Computed values

formula; symmetry; case; functional; remark; result
bixbyite indium oxide; Ia-3; nitrogen at an interstitial site, net magnetization 0 μB (q = +3), 1 μB (q = +2); HISS; such values missed their lab check; vertical photoluminescence energy for electron capture at charge +3 0.56 eV
IGZO; P2/m; pair made of magnesium substituting for zinc and an indium vacancy, ordered cation arrangement, at the In site with 6 O nearest neighbours, mean distance 2.19 Å, net magnetization 2 μB in charge state -1 and 1 μB in charge state -2; DFT-r2SCAN; "the same atoms are lower as another defect; such energies were too low in their lab check"; "vertical photoluminescence energy for electron capture at charge -1 0.83 eV; vertical photoionization energy for hole emission from charge state -1 0.96 eV"
monoclinic hafnium oxide; -; pair made of nitrogen substituting for oxygen and nitrogen substituting for oxygen, first O site 4-coordinate by Hf, mean 2.20 Å, second O site 4-coordinate by Hf, mean 2.20 Å, spin-only moments 0 μB (charge 0) and 1 μB (charge -1), charge 0 in a higher-lying local minimum; HISS; "one charge is never the lowest (negative U); a lower electronic state was found; the host also self-traps holes; such values missed their lab check"; vertical emission energy for radiative hole capture at charge state -1 0.72 eV
HZO; Pc; nitrogen at an interstitial site, total magnetic moment 1 μB for q = +4 and 0 μB for q = +3, metastable configuration at q = +4; DD-r2SCAN; "one charge is never the lowest (negative U); such values missed their lab check"; vertical photoluminescence energy for electron capture at charge +4 4.42 eV
C; Fd-3m; W on C's site, net spin 1 μB at charge -1 and 0 μB at charge -2, in a metastable form at charge -1; DFT-HSE06; such energies were too low in their lab check; "vertical photoluminescence energy for electron capture at charge -1 1.64 eV; vertical photoionization energy for electron emission from charge state -2 2.35 eV; vertical emission energy for radiative hole capture at charge state -2 2.95 eV; vertical photoionization energy for hole emission from charge state -1 3.66 eV"
zincite (zinc oxide); -; pair made of fluorine substituting for oxygen and hydrogen at an interstitial site, net magnetization 1 μB (q = +1), 0 μB (q = 0); DFT-HSE06; "one charge is never the lowest (negative U); the pair isn't bound at some charges; such energies were too low in their lab check"; "vertical photoluminescence energy for electron capture at charge +1 0.16 eV; vertical photoionization energy for electron emission from charge state 0 2.43 eV; vertical emission energy for radiative hole capture at charge state 0 0.12 eV; vertical photoionization energy for hole emission from charge state +1 2.39 eV"
beta-Ga2O3; C2/m; S on O's site next to a vacancy of Ga, on the Ga site with 4 O neighbours at a mean 1.84 Å and the O site with 3 Ga neighbours at a mean 1.87 Å, net spin 0 μB at charge +1 and 1 μB at charge 0; DD-r2SCAN; "one charge is never the lowest (negative U); the same atoms are lower as another defect; a lower electronic state was found; it has rearranged away from the named sites; the host also self-traps holes; such values missed their lab check"; vertical emission energy for radiative hole capture at charge state 0 1.50 eV
3C-silicon carbide; -; beryllium substituting for silicon, net magnetization 1 μB (q = -1), 0 μB (q = -2); DFT-HSE06; such energies were too low in their lab check; "vertical photoluminescence energy for electron capture at charge -1 0.27 eV; vertical photoionization energy for electron emission from charge state -2 1.54 eV; vertical emission energy for radiative hole capture at charge state -2 0.69 eV; vertical photoionization energy for hole emission from charge state -1 1.96 eV"
2H-aluminum nitride; -; palladium substituting for aluminum, net magnetization 1 μB (q = +2), 2 μB (q = +1); DFT-HSE06; such energies were too low in their lab check; "vertical photoluminescence energy for electron capture at charge +2 4.79 eV; vertical photoionization energy for hole emission from charge state +2 0.81 eV"
α-alumina; R-3c; silver substituting for aluminum, net magnetization 2 μB (q = 0), 1 μB (q = -1); DFT-r2SCAN; such energies were too low in their lab check; "vertical photoluminescence energy for electron capture at charge 0 3.62 eV; vertical photoionization energy for electron emission from charge state -1 5.79 eV; vertical emission energy for radiative hole capture at charge state -1 1.36 eV; vertical photoionization energy for hole emission from charge state 0 3.53 eV"
zircon-type hafnium silicate; -; lanthanum substituting for hafnium, net magnetization 1 μB (q = 0), 0 μB (q = -1); DD-r2SCAN; such values missed their lab check; "vertical photoluminescence energy for electron capture at charge 0 5.59 eV; vertical photoionization energy for electron emission from charge state -1 8.32 eV; vertical emission energy for radiative hole capture at charge state -1 0.26 eV; vertical photoionization energy for hole emission from charge state 0 3.00 eV"
2H-molybdenum disulfide; -; rhenium substituting for molybdenum, net magnetization 0 μB (q = +1), 1 μB (q = 0); HISS; such values missed their lab check; "vertical photoluminescence energy for electron capture at charge +1 0.23 eV; vertical photoionization energy for electron emission from charge state 0 0.69 eV; vertical emission energy for radiative hole capture at charge state 0 0.63 eV; vertical photoionization energy for hole emission from charge state +1 1.09 eV"